DFT results

## MgFeO₂ in R3̄m, uniaxial [11̄00] strain of +3%, laterally clamped
LDA results
net spin moment: 1.00 μB/atom